DFT (PBEsol) gives Co6PdGaN2 in P4/mmm an electronic density of states near the Fermi level (within about 0.2 eV) of 1.095 states/eV per atom, an electron spin polarization in an energy window around E$_{F}$ of -53.73 % and a largest local magnetic moment (spin contribution) of 1.402 μB.
vdW-DF-C09 predicts that FeO$_{6}$RuSb$_{2}$ in No. 146 has an electronic density of states near the Fermi level (within about 0.2 eV) of 0.617 states/eV per atom, an electron spin polarization in an energy window around E$_{F}$ of 29.34 % and a largest local magnetic moment (spin contribution) of 3.560 μB.
AM05 predicts that HfZr3C4 in Pm-3m has an electronic density of states near the Fermi level (within about 0.2 eV) of 0.134 states/eV per atom.
vdW-DF-cx predicts that FeLaSi in No. 129 has an electronic density of states near the Fermi level (within about 0.2 eV) of 0.921 states/eV per atom.
DFT (PBE) gives Ba$_{2}$NbO$_{6}$Zr in No. 123 (-4.5% strain along the [001] axis, no transverse cell relaxation) an electronic density of states near the Fermi level (within about 0.2 eV) of 0.204 states/eV per atom, a ΔE vs. the undeformed cell of 32.33 meV/atom and a σ (uniaxial, tension positive) of -16.85 GPa.
DFT (PBE) predicts that Al$_{2}$CdPt in No. 164 has an electronic density of states near the Fermi level (within about 0.2 eV) of 0.517 states/eV per atom and an average v$_{F}$ of 7.285 10⁵ m/s.
DFT-LDA gives CdNiPb$_{8}$ in No. 21 (same cell size and shape as NiCdSn$_{8}$) an electronic density of states near the Fermi level (within about 0.2 eV) of 0.464 states/eV per atom.
DFT (PBEsol) gives CrFeB4 in P-6m2 (+2% uniaxial strain along [1-100], other dimensions held) an electronic density of states near the Fermi level (within about 0.2 eV) of 0.486 states/eV per atom, a ΔE vs. the undeformed cell of 4.072 meV/atom and a σ (uniaxial, tension positive) of 8.496 GPa.